Simulation summary

| Compound | Symmetry | Method | Remark | Calculated gap between occupied and unoccupied bands at the sampled k-points (may overestimate the band gap, reported as 0 below 0.1 eV) [eV] |
|---|---|---|---|---|
| Ba2GdO6W | I4/mmm | PBE+U | - | 1.46 |
| CaCo3Cs4F12 | P1 | DFT (r2SCAN) | - | 1.84 |
| Al2Co2Hf | Pbcm | DFT (PBE) | - | 0.00 |
| Al10EuFe2 | Cmcm | PBE+U | - | 0.00 |
| Hf2In5Ni2Zr2 | P2/m | DFT (PBE) | - | 0.00 |
| Co2Cs2O3 | Pnma | PBE+U | - | 1.72 |
| C2FeK2O6 | Fdd2 | PBE+U | - | 3.65 |
| Cd3CoF9Rb | Cc | DFT (r2SCAN) | - | 0.44 |
| Na2Cr3GaO8 | C2/c | PBE+U | - | 0.85 |
| B4EuIr4 | P42/n | PBE+U | - | 0.00 |
| Ca2O8PbV2 | R3m | DFT (r2SCAN) | - | 3.38 |
| Ca6VCo3O12 | C2 | PBE+U | - | 1.27 |
| Dy3NiPd2 | P21/m | DFT (PBE) | 4f levels left out | 0.00 |
| AgF12Mn3Rb2 | R-3m | PBE+U | - | 0.48 |
| Li2NiMn3O8 | R-3m | PBE+U | - | 1.32 |
| Er3Ni2O7 | Cmcm | DFT (r2SCAN) | 4f levels left out | 0.00 |